DFT results

Formula; Symmetry; Case; Method; DOS mass of electrons mde (HSE06 w/o SOC) [mₑ]
CuTeBr; P4122; carriers: electrons; HSE06 without spin-orbit coupling, at 300 K; 1.52
HgGa2Si6Se2; P-3m1; carriers: electrons; HSE06 without spin-orbit coupling, at 300 K; 2.14
Bi12TiO20; I23; carriers: electrons; HSE06 without spin-orbit coupling, at 300 K; 1.61